Computed values

Q: What does PBEsol give for Sn2SbAs in No. 123 (remark: doubtful: the cell and its end members may not have kept one structure)?
A: The alloy formation enthalpy from the Fm-3m parent compounds SnAs and SnSb is 40.11 meV per atom.

Task: estimate the PBEsol result for Sn4SbAs3 in Pm-3m (remark: doubtful: the cell and its end members may not have kept one structure).
Answer: alloy formation enthalpy from the Fm-3m parent compounds SnAs and SnSb 32.44 meV per atom